DFT results

C14 Laves phase NbFe2 (P63/mmc)
functional: r²SCANh
spin moment of Nb: 0.49 μB
spin moment of Fe: 2.93 μB

NbCo3 (P63mc)
functional: r2SCAN
spin moment of Nb: 0.32 μB
spin moment of Co: 1.83 μB